First-principles data

We ran optB88-vdW//rev-vdW-DF2 on decomposition of SiH2Cl2* to SiHCl2* + H* on Ru/Si-terminated RuSi(110) in the CsCl structure type, preloaded with 14.4 Si/nm² (cell cross-section 0.97 nm^2) (remark: the same calculation in rev-vdW-DF2 missed its lab check on clean surfaces' barriers; the surface itself rearranges) and found that its reverse activation energy relative to the separately adsorbed products is 1.36 eV.
When SiH2I2* dissociating to SiHI2* + H* on Co/Si-terminated CoSi(100) at 3.2 Me-amd/nm² (1.56 nm² cell, Me-amd: N,N'-dimethylacetamidinate) is calculated with rev-vdW-DF2 (remark: this method missed its lab check on clean surfaces' barriers; the layer rearranges into a lower form than its reference; the layer has a lower arrangement that the search missed; the barrier may be too low, as DFT didn't follow the whole path), the reverse activation energy relative to the separately adsorbed products is 1.41 eV.
When the elementary step HCOOH(ad) → COOH(ad) + H(ad) on acac-modified Ir(211) (ligand density 1.6 nm⁻²) (1.82 nm² cell, acac: acetylacetonate) is calculated with rev-vdW-DF2 (remark: this method missed its lab check on clean surfaces' barriers; the layer has a lower arrangement that the search missed; counts from the reactant's rearranged layer; the top may be too high, as its layer is in a higher form than the reactant's; the search may have missed a lower arrangement of the layer), the reverse activation energy relative to the separately adsorbed products is 1.46 eV.
When the reaction Si2H6* + Cl* → SiH3SiH2* + HCl* on Si-terminated Mo3Si(110) precovered with 8.9 Cl per nm² (1.35 nm² cell) is calculated with rev-vdW-DF2 (remark: this method missed its lab check on clean surfaces' barriers; the layer rearranges into a higher form than its reference, and a lower one may exist; the barrier may be too high, as the path starts above the reactants' lowest state; the surface itself rearranges), the reverse activation energy relative to the separately adsorbed products is 1.18 eV.
We ran rev-vdW-DF2 on SiH2I2(ads) → SiHI2(ads) + H(ads) on Si-terminated tetragonal MoSi2(112), PF3-precovered at 4.0 nm⁻² (cell cross-section 1.24 nm^2) (remark: this method missed its lab check on clean surfaces' barriers; the surface itself rearranges; the layer rearranges into a lower form than its reference; an adsorbed state may be short-lived; the layer has a lower arrangement that the search missed; the search may have missed a lower arrangement of the layer; only an estimate, as no saddle converged) and found that its reverse activation energy relative to the separately adsorbed products is 2.26 eV.
We ran rev-vdW-DF2 on the reaction Si3H8* + Cl* → SiH3SiH2SiH2* + HCl* on Ni-terminated δ-Ni2Si(100) (axes b < a < c) precovered with 5.7 Cl per nm² (cell cross-section 1.05 nm^2) (remark: this method missed its lab check on clean surfaces' barriers; an adsorbed state may be short-lived; an adsorbate has partly split; the barrier may be too high, as the path starts above the reactants' lowest state; the layer rearranges into a higher form than its reference, and a lower one may exist; close to its periodic image, so may depend on the cell's size) and found that its reverse activation energy relative to the separately adsorbed products is 1.65 eV.
When the dissociation of adsorbed HCOOH to adsorbed HCO and OH on the Ru(10-15) surface with C2H5 preadsorbed at a coverage of 5.9 nm⁻² (cell cross-section 1.35 nm^2) is calculated with optB88-vdW//rev-vdW-DF2 (remark: the same calculation in rev-vdW-DF2 missed its lab check on clean surfaces' barriers; the layer rearranges into a higher form than its reference, and a lower one may exist; the layer rearranges into a lower form than its reference; the layer has a lower arrangement that the search missed; the barrier may be too high, as the path starts above the reactants' lowest state; the search may have missed a lower arrangement of the layer), the reverse activation energy relative to the separately adsorbed products is 1.32 eV.
When CH3CH2OH* → CH3CHOH* + H* on Mo(110) precovered with 10.7 O/nm² (cell cross-section 1.12 nm^2) is calculated with RPBE//rev-vdW-DF2 (remark: the layer rearranges into a lower form than its reference; the layer has a lower arrangement that the search missed), the reverse activation energy relative to the separately adsorbed products is 1.18 eV.